Within transition-state theory on r2SCAN+rVV10, one He atom in porous OSG (SiCOH) with CH3/Si = 2/3 (Si27C18O45H54 cell) (bottleneck geometry for a single cell: centre to nearest atom of the empty glass 2.62 Å, shortest guest–glass separation He···H 2.72 Å) (remark: not checked against measurements; the glass is a bond-switching model; may be far too high, as there is hardly a barrier; uncertain by an order of magnitude or more; a real film may be far more permeable) is found to have a cell-specific log10 permeability (mol/(m s Pa), dilute gas, T = 25 °C) of -11.9, a cell-specific log10 permeability (mol/(m s Pa), dilute gas, T = 200 °C) of -11.9 and a cell-specific log10 permeability (mol/(m s Pa), dilute gas, T = 400 °C) of -11.8. One H2O molecule in amorphous SiO2 of low density (at one cell's bottleneck, centred 3.12 Å from the nearest atom of the undisturbed glass, closest contact H to O 2.25 Å) was studied in transition-state theory on r2SCAN+rVV10 (remark: not checked against measurements; the glass is a bond-switching model; a lower path may be missing; uncertain by an order of magnitude or more; a real film may be far more permeable), where its cell-specific log10 permeability (mol/(m s Pa), dilute gas, T = 200 °C) equals -11.4, its cell-specific log10 permeability (mol/(m s Pa), dilute gas, T = 400 °C) equals -11.9 and its cell-specific log10 permeability (mol/(m s Pa), dilute gas, T = 900 °C) equals -12.3. One Ar atom in organosilicate glass (SiCOH) with CH2 as a quarter of its bridges (modelled as Si32C16O48H32) (at one cell's bottleneck, in a ring of 8 Si, 2 C and 6 O atoms, centred 1.72 Å from the nearest atom of the undisturbed glass, closest contact Ar to H 2.66 Å) was studied in transition-state theory on r2SCAN+rVV10 (remark: not checked against measurements; the glass is a bond-switching model; may hold only below about 10^5 Pa; uncertain by an order of magnitude or more; a real film may be far more permeable), where its cell-specific log10 permeability (mol/(m s Pa), dilute gas, T = 25 °C) equals -24.5.